[r²SCAN] F diffusion in bulk fcc Al (remark: this method missed its lab check): migration barrier of the F_Al–V_Al complex = 1.01 eV, migration barrier of the interstitial F = 0.57 eV